DFT results

Calculations on an atomically thin sheet of ordered In0.75Ga0.25Se with DFT-HSE06 (remark: doubtful) yield an ionization potential (IP) of 6.50 eV.
With DFT-PBE, we obtain for a (11-20) film of Ga3Al2Sb5 (about 9 Å thick ({110} on the underlying cubic axes), with As for the outermost Sb) an ionization potential (IP) of 4.83 eV.
Calculations on TiSi2O6 (space group C222) with DFT-PBEsol yield a calculated bandgap energy of 4.21 eV.
With DFT-r2SCAN, we obtain for the (10-10) surface of Ni3C (space group R-3c) (6.5 Å film) (remark: doubtful) a density of states N(E) averaged over approximately EF ± 0.2 eV of 0.540 states/eV per atom.
With DFT-PBEsol, we obtain for TaNb2C3 (space group Immm) a volume per atom of 11.0 Å³/atom.
Calculations on a (010)-oriented NbWMoC3 surface (space group Amm2) (t_film = 5.9 Å) with DFT-PBEsol yield a density of states N(E) averaged over approximately EF ± 0.2 eV of 0.553 states/eV per atom.
With PBEsol+D3, we obtain for a (100)-oriented HgMg2SeTe2 surface (space group Imm2) (t_film = 6.7 Å) an electron affinity (EA) of 3.54 eV.
Calculations on neutral antisite La on the Ce sublattice in CeLaSb2Te2 (space group P4mm) (24-atom host supercell) with DFT-PBEsol yield an average outward relaxation of the first-neighbor shell around the defect of 0.040 Å and a max. displacement of host atoms of 0.054 Å.
With DFT-PBEsol, we obtain for N substituting for C in Hf2CO (space group R-3m) (N doping level: 14.3%) a cell parameter a of 3.217 Å, a lattice parameter c of 15.81 Å, a doped-site bond distance d_avg, averaged over the 6 nearest neighbours of 2.217 Å and a change in average atomic volume of -0.621 %.
Calculations on a neutral vacancy on the Ge sublattice (next to 3 Ge and 1 Sn) in ordered Sn0.25Ge0.75 (space group R3m) (28-atom host supercell) with PBE+D3(BJ) yield a density of states N(E) averaged over approximately EF ± 0.4 eV of 0.248 states/eV per atom.
Calculations on ordered Sn0.25Si0.25Ge0.5 (space group P-4m2) with PW91 yield a volume per atom of 26.2 Å³/atom.
With DFT-r2SCAN, we obtain for a (110)-oriented RuNiGe2 surface (space group P4/mmm) (t_film = 8.5 Å) (remark: doubtful: it includes the strain energy of another functional's geometry) a surface energy γ of 0.74 J/m².
With SCAN, we obtain for a (001)-oriented Ga2Ge2O7 surface (space group C2/c) (t_film = 9.3 Å) a calculated smallest direct gap of 3.210 eV.
Calculations on Ba6PbSnO2 (space group P4/mmm) with DFT (LDA) yield a volume per atom of 30.8 Å³/atom.
With DFT-r2SCAN, we obtain for Al substituting for Si (next to 2 Si, 3 Ti and 4 Zr) in ordered Zr0.5Ti0.5Si (space group P21/m) (Al doping level: 12.5%) a density of states N(E) averaged over approximately EF ± 0.4 eV of 0.388 states/eV per atom.
Calculations on an atomically thin sheet of ordered Zr0.5Ti0.5Te2 with DFT-PBE yield an enthalpy of formation of -0.77 eV/atom.
Calculations on a (100)-oriented Co2NiSi6 surface (space group I4/mmm) (t_film = 7.6 Å) with DFT-PBEsol yield a density of states N(E) averaged over approximately EF ± 0.2 eV of 0.543 states/eV per atom.
Calculations on a (110)-oriented triiron silicide surface (space group Fm-3m) (t_film = 4.0 Å) with DFT-PBE yield a surface energy γ of 2.17 J/m².
With DFT-r2SCAN, we obtain for Si substituting for N (site 6 of 6) in In2GaAl3N6 (space group P3m1) (sublattice concentration 1/18) a substitution energy E_sub of 5.38 eV.
With DFT-PBE, we obtain for a (110)-oriented AuIn4 surface (space group Ccce) (t_film = 8.6 Å) an avg. NN distance rNN of 2.830 Å, a z_max − z_min of the slab's atomic positions of 7.423 Å and a minimum nearest-neighbour distance of 2.807 Å.
With PET-OMat-S (machine-learned potential), we obtain for a (110)-oriented indium antimonide-I surface (t_film = 9.2 Å) a surface energy γ of 0.35 J/m².
With DFT-PBEsol, we obtain for a (010)-oriented Pd4Co2Si3 surface (space group Amm2) (t_film = 5.2 Å) a vacuum work function of 4.84 eV.
Calculations on Se substituting for As in cubic aluminum arsenide (sublattice concentration 1/16) with PBE+D3 (remark: doubtful) yield a net spin magnetization integrated over the cell of 0.060 Bohr magnetons and a largest local magnetic moment (spin contribution) of 0.001 Bohr magnetons.
Calculations on Ir2Cu (space group I4/mcm) with PET-MAD-S 1.6 (machine-learned potential) yield a volume per atom of 13.6 Å³/atom.
Calculations on NbSbO5 (space group Cmc21) with RPBE (remark: doubtful) yield a hole effective mass mh* harmonically averaged over directions of 2.666 mₑ.
Calculations on a (010)-oriented Ca2GaSb surface (space group Amm2) (t_film = 6.9 Å) with DFT-PBEsol yield a vacuum work function of 3.35 eV.
With DFT-PBE, we obtain for I substituting for Te in ordered ZnTe0.25S0.75 (space group P-43m) (sublattice concentration 1/4) a substitution energy E_sub of 0.92 eV.
Calculations on gallium antimonide (space group I-4m2) with DFT-PBE yield a volume per atom of 30.0 Å³/atom.
With DFT-HSE06, we obtain for In substituting for Si in zinc metasilicate (space group Ibam) (In doping level: 25%) a calculated widest DOS gap near the Fermi level EF of 3.403 eV, a calculated ε(lowest unoccupied) − ε(highest occupied) of 0.614 eV, a net spin magnetization integrated over the cell of 1 Bohr magnetons and a largest local magnetic moment (spin contribution) of 0.367 Bohr magnetons.
With DFT-PBE, we obtain for a neutral vacancy on the As sublattice in CuAu-ordered GaP0.5As0.5 (space group P-4m2) (in-plane strain: +1% biaxial, plane: (001), cell size: 32 atoms, μi = μi(pure element)) a defect formation energy of 3.26 eV.
With DFT-PBEsol, we obtain for ordered Ge0.125Si0.875 (space group Cm) a volume per atom of 20.3 Å³/atom.
Calculations on the (010) surface of Y2Sc3N5 (space group Immm) (4.7 Å film) with DFT-r2SCAN yield an electron affinity (EA) of 2.21 eV.